First-principles data

Crystal, Space group, System, Method, Work function φ [eV]
hexagonal Al5 Si1, P6̄2m, "(101̄0) surface plane, film thickness 8.4 Å", r²SCAN+rVV10, 4.31